Simulation summary

reaction of HF with SiF₃–OSi(OH)₃ (model compound for SiO₂) that cleaves the Si–O linkage in aqueous solution, 3 additional explicit water molecules, 1 M etchant, associative mechanism by r2SCAN-D4/SMD//B3LYP-D4 (remark: this method missed its lab check) → Gibbs free energy change at 25 °C on going from the separated reactants to transition state 4 (breaking of the Si-O bond) 12.1 kJ mol⁻¹, ΔG of the product complex vs. separated reactants (25 °C) 1.2 kJ mol⁻¹
c-BN, point defect C(B), 1 × 10²⁰ cm⁻³ neutral defects, each with 1 unpaired spin by PBEsol (partly with r2SCAN force constants) + T-matrix and Boltzmann transport (remark: the same calculation in r2SCAN missed its lab check; leaves out scattering by the defect's spin or reorientation) → average inverse relaxation time for phonon-defect scattering at 3 THz (force-constant change ΔK only) 0.040 ns⁻¹, average inverse relaxation time for phonon-defect scattering at 4 THz (force-constant change ΔK only) 0.13 ns⁻¹, average inverse relaxation time for phonon-defect scattering at 6 THz (force-constant change ΔK only) 0.74 ns⁻¹, average inverse relaxation time for phonon-defect scattering at 8 THz (force-constant change ΔK only) 2.8 ns⁻¹, average inverse relaxation time for phonon-defect scattering at 12 THz (force-constant change ΔK only) 25 ns⁻¹, average inverse relaxation time for phonon-defect scattering at 16 THz (force-constant change ΔK only) 53 ns⁻¹
clean TiN(100), bis(cyclopentadienyl)ruthenium adsorbed on a full inhibitor layer of trimethoxy(propyl)silane (bound by Si(nPr)(OMe)3 → SiC5H13O2* + CH3O*; 1.7 per nm²), A = 1.78 nm² per cell by r2SCAN+rVV10 (remark: not checked against measurements) → E_ads of the molecule (negative = bound) -0.49 eV
amorphous Al₂O₃ with 7.2 OH/nm², reaction Mo(CO)6 → Mo(CO)5* + CO at a full inhibitor layer of methanethiol (bound by MeSH + OH* → CH3S* + H2O; 4.5 per nm²), A = 1.11 nm² per cell by HSE06-D3(BJ)//r2SCAN+rVV10 (remark: not checked against measurements; one patch of a glass that a learned potential made; the slab has a lower form) → reaction energy before product desorption, relative to the separated reactants 1.14 eV, ΔEr for non-interacting reactants going to non-interacting products 1.34 eV
(010) 180° DW in polar Pca21-phase Hf₀.₉₂₉Ce₀.₀₇₁O₂, opposite tetragonal pattern on the two sides, polar layers in registry, local Pbca structure, one random alloy configuration, 168-site supercell by r2SCAN+rVV10 → unit-cell parameter a in the single-domain state 5.254 Å, lattice constant b (of a single domain) 5.051 Å, single-domain lattice constant c 5.076 Å
Si dangling bond with three C neighbors and an added F atom near the polar 4H-SiC/SiO₂ interface in model 3, in the 4H-SiC, 0.7 Å away from interface 1 with SiO₂, Si face (0001) by DFT-HSE06 (remark: one site in one model; the site was built around H, so may be tight; a lower structure may be missing; not checked against measurements) → binding energy (positive if bound) relative to interstitial F 7.1 Å into the 4H-SiC (Fermi level at the VBM of 4H-SiC) 5.00 eV, binding energy (positive if bound) relative to interstitial F 7.1 Å into the 4H-SiC (Fermi level at mid-gap of 4H-SiC) 6.95 eV, binding energy (positive if bound) relative to interstitial F 7.1 Å into the 4H-SiC (Fermi level at the CBM of 4H-SiC) 5.08 eV
gas-phase reaction GaH2(NEtMe) → GaH3 + MeN=CHMe by r2SCAN-D4//PBE0-D3(BJ) (remark: not checked against measurements; the saddle lies below the separated products) → enthalpy of activation at 298 K (one step) 128.1 kJ mol⁻¹
bixbyite In₂O₃ [#206], point defect V(In), charge 0, spin 1/2, on the In site with 6 O at a mean 2.19 Å, about C2 symmetry, nucleus: In with 6 O at 2.10 to 2.31 Å, 4.47 Å from the atom with the most spin, mean of 2 alike by PBEsol on HSE06 geometries → CQ(¹¹⁵In) 176 MHz, spin-up minus spin-down electron count in the atom's Voronoi cell 0.000 electrons
monoclinic HfO2 [P21/c], Li on Hf's site, net spin 2 μB at charge +1 and 1 μB at charge 0 by DD-r2SCAN (remark: the same atoms are lower as another defect; the host also self-traps holes; such values missed their lab check) → vertical excitation energy from the VBM to the defect level, initial charge state +1 2.67 eV
gas-phase reaction SiH3Cl → SiH3 + Cl by CCSD(T)//PBE0-D3(BJ) → bond dissociation enthalpy at 298 K 447.8 kJ mol⁻¹
otherwise hydrogen-covered (000-1) face of 4H-SiC with bilayer steps, reaction SiH3CH3(g) → SiH2CH3* + H* (dissociative adsorption; SiH2CH3 goes to the C atom and H to the Si atom) at an atom of a step's edge and the lower terrace's nearest (bare Si and bare C), A = 2.62 nm² per surface cell by HSE06-D3(BJ)//r2SCAN+rVV10 (remark: r2SCAN+rVV10 missed its lab check on barriers; a barrierless path may exist; a lower path may exist; the saddle may be that of another motion) → forward reaction barrier from the adsorbed state 0.01 eV, transition-state energy relative to the separated reactants -0.89 eV, reverse activation energy 2.26 eV, Ea,overall (largest energy increase from any state to a later one) 0.01 eV
amorphous-phase AlF₃, reaction AlH* + F* + H2(g) → AlH2* + HF(g) at a top Al atom (originally bonded to 5 F), surface area of 1.39 nm² per cell by HSE06-D3(BJ)//r2SCAN+rVV10 (remark: not checked against measurements; a state may be metastable; one site of one small amorphous model) → reaction energy of ligand uptake 2.02 eV
Cu(111) (clean surface), inhibitor layer of phenylphosphonic acid (bound by PhPO3H2 → PC6H6O3* + ½ H2), A = 1.48 nm² per cell by RPBE//r2SCAN+rVV10 (remark: r2SCAN+rVV10 missed its lab check on layers' densities and losses) → reaction energy per newly adsorbed molecule as the surface density rises from 0 to 0.7 molecules/nm² 0.58 eV, reaction energy per newly adsorbed molecule as the surface density rises from 0.7 to 1.3 molecules/nm² 0.43 eV, reaction energy per newly adsorbed molecule as the surface density rises from 1.3 to 2 molecules/nm² 0.07 eV, reaction energy per newly adsorbed molecule as the surface density rises from 2 to 2.7 molecules/nm² 0.59 eV, reaction energy per newly adsorbed molecule as the surface density rises from 2.7 to 3.4 molecules/nm² -0.53 eV, reaction energy per newly adsorbed molecule as the surface density rises from 3.4 to 4 molecules/nm² 0.21 eV
gaseous AlCl2, name: aluminium dichloride by ωB97M-V//ωB97X-D3(BJ) → positive-ion energy change on relaxing from the neutral's geometry -1.00 eV, energy of the relaxed anion relative to the anion at the neutral geometry -0.52 eV
NHNH* → 2 NH* on Ru(10-15) by RPBE//rev-vdW-DF2 → activation energy (Ea) relative to the adsorbed reactant state 0.66 eV, transition-state energy referenced to the vapour-phase reactant -1.43 eV
Si(100)-(2×1), with one H on each dimer atom, tricarbonyl(1,3-cyclohexadiene)ruthenium adsorbed, 1.18 nm² cell by HSE06-D3(BJ)//r2SCAN+rVV10 (remark: not checked against measurements) → E_ads of the molecule (negative = bound) -0.60 eV